MnCr2SiSe6 (R3, no. 146), -1% biaxial strain in the (0001) plane; GGA-PBEsol; net magnetic moment 0.93 μB per atom